{"compound": "splitting of the silicon–hydrogen bond of SiH(SiH3)2–H (a cluster mimicking silicon) by the F⁻ anion in water", "system": "3 further explicit waters, etchant at 1 mol/L, associative path", "method": "LC-ωPBE-D3(BJ)/SMD//B3LYP-D4", "remark": "this method missed its lab check; the change with temperature is unreliable", "log10 k (Eyring, per bond, k in s⁻¹, 80 °C, 1 M etchant)": -6.6}
{"compound": "oxygen vacancy with 2 incorporated fluorine atoms near the interface of amorphous Al2O3 on amorphous InGaZn4O7", "system": "0.1 Å into the amorphous Al2O3 from interface 1", "method": "HSE06", "remark": "one site in one model; not checked against measurements", "total binding energy with respect to 2 isolated F atoms (positive = stable), with the charge state held at 0 [eV]": 10.80}
{"compound": "gas-phase reaction TiCl(NMe2)3 → TiCl(NMe2)2 + NMe2", "method": "a collision-limit estimate on PBE0-D3(BJ)", "remark": "not checked against measurements", "log10 of an upper bound on the high-pressure rate constant in s⁻¹ at 200 °C": -14.1, "log10 of an upper bound on the high-pressure rate constant in s⁻¹ at 300 °C": -8.1, "log10 of an upper bound on the high-pressure rate constant in s⁻¹ at 400 °C": -3.9}
{"compound": "bare NiAl(110)", "system": "surface Al atom (bonded to 6 Ni and 4 Al, and to Cl of the adsorbate; 0.1 Å above the adsorbate-free surface's top heavy atom) beside intact adsorbed MoOCl4, coverage 1.08 per nm²", "method": "RPBE ΔSCF on r²SCAN+rVV10 geometries", "remark": "its lab check passed, but had no case like this; may be in another magnetic state; its calibration, in a metal, may not carry over; at best metastable, as a reacted form is lower", "Al 2p3/2 binding energy (referenced to the Fermi level, calibrated to one measured line) [eV]": 72.85}
{"compound": "gaseous [ZnBr2]2", "system": "name: zinc dibromide dimer", "method": "B2GP-PLYP-D3(BJ)//ωB97X-D3(BJ)", "first vertical ionization energy [eV]": 10.39}
{"compound": "reaction Ru(dmpd)2* + O* → Ru(CH3C(CH)CHC(CH2)CH3)(dmpd)* + OH* on Ru(10-15)", "system": "dmpd: 2,4-dimethylpentadienyl", "method": "r²SCAN+rVV10//rev-vdW-DF2", "remark": "the same calculation in rev-vdW-DF2 missed its lab check; a much lower path may exist", "E_a relative to separately adsorbed reactants [eV]": 1.60}
{"compound": "O vacancy with added N near the amorphous SiO2/amorphous InGaZnO4 interface (model 2)", "system": "1.2 Å into the amorphous InGaZnO4 from interface 1", "method": "HSE06", "remark": "one site in one model; shallow levels aren't counted", "stable charge state at the VBM of amorphous InGaZnO4 [e]": 3, "q(E_F = E_CBM), a-InGaZnO4 [e]": 0.00}
{"compound": "As in place of one W atom in the top plane of the W(110) surface", "method": "rev-vdW-DF2", "perpendicular height of arsenic measured from the outermost atoms of the clean surface [angstrom]": 0.28, "As offset from the lattice site [angstrom]": 0.28, "shortest As–W distance [angstrom]": 2.77, "Bader charge on As [e]": -0.61, "maximum atomic displacement d_max in the host [angstrom]": 0.04}
{"compound": "α-quartz SiO2", "space_group": "No. 154", "system": "complex formed by interstitial fluorine and an aluminum-on-silicon substitution (F(i)–Al(Si)), charge -1, spin 1/2, about C1 symmetry, nucleus: Al with 4 O at 1.70 to 1.83 Å, part of the defect, 1.83 Å from the atom with the most spin", "method": "DD-PBE0 on HSE06 geometries", "²⁷Al C_Q [MHz]": 12.3, "Voronoi atomic spin population ρ [electrons]": -0.003}
{"compound": "removal of one bromine atom from an isolated CCl2Br molecule to leave CCl2", "method": "B2GP-PLYP-D3(BJ)//ωB97X-D3(BJ)", "remark": "not checked against measurements", "BDE at 0 K [eV]": 2.27}
{"compound": "dissociation of SiCl3OH* into SiCl2OH* and Cl* on Si-terminated hexagonal MoSi2(10-11)", "method": "harmonic transition-state theory on RPBE//rev-vdW-DF2", "log10 of the reverse rate constant in s⁻¹ at 300 °C, per site at unit coverages": -0.3, "log10 of the reactive sticking coefficient at 300 °C": -16.1}
{"compound": "Si–N scission of a water-solvated silicon nitride cluster (Si(NHSiH3)2(OH)-NHSiH3) by H3PO4 in combination with the H3O⁺ cation", "system": "3 further explicit waters, etchant at 1 mol/L, its parts already together, associative path", "method": "ωB97M-V/SMD//B3LYP-D4", "remark": "this method missed its lab check", "Gibbs free energy of the reactant complex relative to the separated reactants at 25 °C [kJ/mol]": 9.8, "Gibbs energy of activation Δ‡G for TS1 measured from the isolated reactants (formation of the Si-O bond, 25 °C) [kJ/mol]": 35.8, "ΔG of the first intermediate (adduct) vs. separated reactants at 25 °C [kJ/mol]": 12.3, "Gibbs free energy of the second intermediate (adduct) relative to the separated reactants at 25 °C [kJ/mol]": -0.4, "free energy of the hydrogen-transfer transition state TS2 with respect to the isolated reactants at 25 °C [kJ/mol]": 0.2, "free energy of adduct intermediate IM3 with respect to the isolated reactants at 25 °C [kJ/mol]": -9.8}